Computed values

When the (110) surface of BaSn2O3 (space group C2/c) (5.0 Å film) is calculated with GGA-PBEsol, the valence band maximum below the vacuum level is 4.69 eV.